BaCrO₄ (barium chromate) (I4₁/a); DFT (r2SCAN); shear modulus G: 19 GPa; Young's modulus: 53 GPa
Cs4KAu4Br (P4/mmm); r²SCAN+rVV10; shear modulus G: 11 GPa; Young's modulus: 26 GPa
Ba-Sr-Ni-Cu compound BaSrNiCu₂ (Cmcm); DFT (r2SCAN); shear modulus G: 15 GPa; Young's modulus: 35 GPa
YHf4N6 (Cmcm); DFT (r2SCAN); shear modulus G: 141 GPa; Young's modulus: 350 GPa
hafnium gold carbide (Hf₂AuC) (Cmcm); DFT (r2SCAN); shear modulus G: 66 GPa; Young's modulus: 175 GPa
Ta₁₀As₃Se₂ (Cmme); r²SCAN+rVV10; shear modulus G: 80 GPa; Young's modulus: 188 GPa
Na3LiNiSn4O12 (P2/m); DFT (r2SCAN); shear modulus G: 38 GPa; Young's modulus: 96 GPa
CeNiZn (P-62m); DFT (r2SCAN); shear modulus G: 32 GPa; Young's modulus: 85 GPa
lanthanum iridium arsenide (La₅IrAs₄) (I4/m); r²SCAN+rVV10; shear modulus G: 43 GPa; Young's modulus: 108 GPa
tungsten technetium zinc silicide (W₇Tc₅Zn₂Si₂₂) (P4/mmm); DFT (r2SCAN); shear modulus G: 187 GPa; Young's modulus: 441 GPa
MgBeSi₂N₄ (Pc); r²SCAN+rVV10; shear modulus G: 134 GPa; Young's modulus: 329 GPa
ZnGa₂GeAsP₃ (Cm); DFT (r2SCAN); shear modulus G: 54 GPa; Young's modulus: 133 GPa
Ta₂C (tantalum hemicarbide) (Pbcn); DFT (r2SCAN); shear modulus G: 146 GPa; Young's modulus: 373 GPa
Li11Mg2Ga5Al6O24 (C2/m); DFT (r2SCAN); shear modulus G: 103 GPa; Young's modulus: 252 GPa
eta8-Cu₅Sn₄; DFT (r2SCAN); shear modulus G: 45 GPa; Young's modulus: 116 GPa
lutetium germanide (Lu₅Ge₃) (Pnma); DFT (r2SCAN); shear modulus G: 50 GPa; Young's modulus: 125 GPa
MoIn31Sn16Te16 (P2); r²SCAN+rVV10; shear modulus G: 16 GPa; Young's modulus: 42 GPa
Be₆BPO₄N₄ (Pnma); r²SCAN+rVV10; shear modulus G: 193 GPa; Young's modulus: 460 GPa
NaPt2Al4 (R-3m); DFT (PBEsol); shear modulus G: 36 GPa; Young's modulus: 85 GPa
YBi₂O₄Cl (P4/mmm); r²SCAN+U; shear modulus G: 41 GPa; Young's modulus: 104 GPa
Ge30Sb7 (P2/m); r²SCAN+rVV10; shear modulus G: 33 GPa; Young's modulus: 82 GPa
Fe-Ir compound FeIr₈ (I4/mmm); DFT (r2SCAN); shear modulus G: 204 GPa; Young's modulus: 511 GPa
Hf₃TeSe₅ (P31m); r²SCAN+rVV10; shear modulus G: 23 GPa; Young's modulus: 56 GPa
K₂SrTh₄Mg₆P₆N₄S (I4/mmm); r²SCAN+rVV10; shear modulus G: 33 GPa; Young's modulus: 83 GPa